{"compound": "Mg at the Σ3 symmetric tilt GB (coherent twin, plane (112), axis [1-10]) in bcc Mo", "system": "Mo-site substitution, solute areal density 1.37 nm⁻²", "method": "r²SCAN + Landauer transport", "remark": "this method missed its lab check on pure metals' clean boundaries; the solute hardly binds there; the solute's site lies off the boundary plane; may not be converged", "additional specific resistance due to the solute [fΩ m²]": 0.093, "specific resistance [fΩ m²]": 0.753, "⟨R⟩, average electron reflection probability [%]": 47.5, "specific Landauer conductance (per unit area) [×10¹⁵ S/m²]": 0.6304}